Computed values

C15 NaPt2 by r2SCAN -> modulus of elasticity in shear 73 GPa, modulus of elasticity 185 GPa
monoclinic ScP5 (P2_1/m) by HSE06 -> calculated min. direct gap 1.20 eV
rhombohedral LiLuMgWO6 (R3) by r2SCAN -> formation energy -2.88 eV per atom
monoclinic Li2VO3 (C2/m) by r2SCAN+U -> max. atomic moment 0.78 μB, μ_0M_s 0.00 T, magnetic energy difference ΔE = E_other − E_FM (lowest-energy other order) -9.1 meV per magnetic atom